DFT results

We ran DFT-PBE on CdMnO3 (Fd-3m, cubic) and found that its crystal density is 6.09 g cm⁻³, its formation energy ΔEcp relative to the most competing phases is 167 meV per atom and its cohesive energy is 4.11 eV atom⁻¹.
When NaVF6 (R-3) (no spin) is calculated with r²SCAN+U, the crystal density is 2.74 g cm⁻³.
We ran r²SCAN+U on Li3Fe3Mo2O12 (I-4m2, tetragonal) and found that its crystal density is 4.45 g cm⁻³, its formation energy ΔEcp relative to the most competing phases is 141 meV per atom and its total density of states (TDOS) at EF is 0.07 per eV per atom.
When copper(II) oxide (CuO) (P4_2/m, tetragonal) is calculated with DFT (r2SCAN), the crystal density is 6.61 g cm⁻³ and the total density of states (TDOS) at EF is 0.08 per eV per atom. When CuO (tenorite, C2/c) is measured, the density is 6.508 g/cm³ (299 K).
When LuPdAs (F-43m, cubic) is calculated with DFT (r2SCAN), the crystal density is 9.67 g cm⁻³, the cohesive energy is 4.92 eV atom⁻¹ and the total density of states (TDOS) at EF is 0.00 per eV per atom.
When sodium tetrafluoroaluminate (NaAlF4) (Cmcm, orthorhombic) is calculated with r²SCAN+rVV10, the crystal density is 2.80 g cm⁻³, the formation energy ΔEcp relative to the most competing phases is 80 meV per atom and the cohesive energy is 4.97 eV atom⁻¹.
We ran DFT-PBE on Sc3Ni3As2S (P-62m, hexagonal) and found that its crystal density is 6.05 g cm⁻³, its formation energy ΔEcp relative to the most competing phases is 117 meV per atom, its cohesive energy is 4.94 eV atom⁻¹ and its total density of states (TDOS) at EF is 0.47 per eV per atom.
When europium vanadate (EuVO4) (I4_1/a, tetragonal) is calculated with DFT (r2SCAN), the crystal density is 5.99 g cm⁻³ and the cohesive energy is 6.01 eV atom⁻¹.
When lithium tetrafluoroaurate (LiAuF4) (P4_2/m, tetragonal) is calculated with DFT (r2SCAN), the crystal density is 5.34 g cm⁻³, the formation energy ΔEcp relative to the most competing phases is 46 meV per atom and the cohesive energy is 3.29 eV atom⁻¹.
When LiMnBr3 (P6_322, hexagonal) is calculated with r²SCAN+U+rVV10, the crystal density is 4.26 g cm⁻³ and the formation energy ΔEcp relative to the most competing phases is 43 meV per atom.
When TaOCl3 (P4_2/mnm, tetragonal) is calculated with r²SCAN+rVV10, the crystal density is 4.46 g cm⁻³, the formation energy ΔEcp relative to the most competing phases is -15 meV per atom and the cohesive energy is 5.11 eV atom⁻¹.
We ran r²SCAN+rVV10 on CrOF (Pmmn, orthorhombic) and found that its crystal density is 4.51 g cm⁻³, its formation energy ΔEcp relative to the most competing phases is 49 meV per atom and its cohesive energy is 5.22 eV atom⁻¹.
We ran r²SCAN+rVV10 on mercury(II) cyanamide (HgCN2) (P2_1/c, monoclinic) and found that its crystal density is 6.65 g cm⁻³, its formation energy ΔEcp relative to the most competing phases is 439 meV per atom and its cohesive energy is 4.10 eV atom⁻¹.
When Rh2CoSb (I4/mmm, tetragonal) is calculated with r²SCAN+rVV10, the crystal density is 11.14 g cm⁻³, the formation energy ΔEcp relative to the most competing phases is 32 meV per atom, the cohesive energy is 5.11 eV atom⁻¹ and the total density of states (TDOS) at EF is 0.29 per eV per atom.
When double perovskite Ca2CrReO6 is calculated with DFT (r2SCAN), the crystal density is 6.15 g cm⁻³, the formation energy ΔEcp relative to the most competing phases is -9 meV per atom, the cohesive energy is 5.82 eV atom⁻¹ and the total density of states (TDOS) at EF is 0.15 per eV per atom.
We ran DFT (r2SCAN) on rutile germania (P4_2/mnm, tetragonal) and found that its crystal density is 6.22 g cm⁻³ and its cohesive energy is 5.00 eV atom⁻¹. When it is measured, the density is 6.239 g/cm³ (α, tetragonal, 293 K) and the cohesive energy is 340.9 kcal/mol (rutile).
When TlSbBr4 (P2/c, monoclinic) is calculated with DFT-PBE, the crystal density is 4.49 g cm⁻³, the formation energy ΔEcp relative to the most competing phases is 14 meV per atom and the cohesive energy is 2.41 eV atom⁻¹.
We ran DFT (r2SCAN) on TlRuO3 (Pm-3m) and found that its crystal density is 9.63 g cm⁻³, its formation energy ΔEcp relative to the most competing phases is 164 meV per atom, its cohesive energy is 4.27 eV atom⁻¹ and its total density of states (TDOS) at EF is 0.18 per eV per atom.
We ran DFT (r2SCAN) on CaEu2H6 (P-62m, hexagonal) and found that its crystal density is 5.10 g cm⁻³, its formation energy ΔEcp relative to the most competing phases is 4 meV per atom and its cohesive energy is 2.95 eV atom⁻¹.
When Ag3F8 (P-1, triclinic) is calculated with DFT (r2SCAN), the crystal density is 4.75 g cm⁻³, the formation energy ΔEcp relative to the most competing phases is 11 meV per atom and the cohesive energy is 2.63 eV atom⁻¹.
When MnS3 (P2_1/m, monoclinic) is calculated with DFT-PBE, the crystal density is 2.82 g cm⁻³, the formation energy ΔEcp relative to the most competing phases is 89 meV per atom, the cohesive energy is 3.61 eV atom⁻¹ and the total density of states (TDOS) at EF is 0.47 per eV per atom.
We ran r²SCAN+U on NaCaVF5 (Pmc21) and found that its crystal density is 3.63 g cm⁻³ and its formation energy ΔEcp relative to the most competing phases is 39 meV per atom.
We ran DFT (r2SCAN) on URu2Rh (P4/mmm, tetragonal) and found that its crystal density is 14.40 g cm⁻³, its formation energy ΔEcp relative to the most competing phases is -18 meV per atom, its cohesive energy is 6.34 eV atom⁻¹ and its total density of states (TDOS) at EF is 0.69 per eV per atom.
We ran DFT (r2SCAN) on YRuO3 (Cmcm, orthorhombic) and found that its crystal density is 7.07 g cm⁻³ and its cohesive energy is 6.22 eV atom⁻¹.